Computed values

Compound  Case  Functional  Remark  Outward E_kin of HCl after escape (estimate for 2.07 eV recoil) [eV]
SiO2(0001) (α-quartz) with 9.7 geminal silanols/nm², post-modified with 4.2 HCl/nm²  recoil ejection of Cl from the surface, kick along the outward normal to the Cl atom, which has no covalent bonds to the surface and lies 1.03 Å below the highest atom, 1.44 nm² cell at 0 K  r2SCAN molecular dynamics  not checked against measurements; may be off, as the trajectory didn't conserve energy well  0.04